## CuSc2N (P4/mmm), spin-orbit: if heavy
r2SCAN results
minimum eigenvalue of the electron-phonon resistivity tensor ρ_e-ph at 300 K: 17.69 uOhm cm
resistivity anisotropy ρ_max/ρ_min: 66.08
phonon contribution to the resistivity at 77 K from Ziman's formula with the r2SCAN functional and any spin-orbit coupling (SOC) correction: 2.20 uOhm cm
relative increase in electron-phonon resistivity with temperature at 300 K in r²SCAN (spin-orbit correction included, if any): 0.431 % per K
Drude relaxation time at 300 K (r2SCAN, with any spin-orbit correction): 16.5 fs
r2SCAN plasma energy including any spin-orbit correction: 3.36 eV